DFT results

* LaAgGeTe3 in P21/m, neutral Te vacancy (next to 1 Ag, 2 Ge and 3 La), 24-atom cell, from the pure elements: optB88-vdW (remark: doubtful: it includes the strain energy of another functional's geometry) formation energy 2.29 eV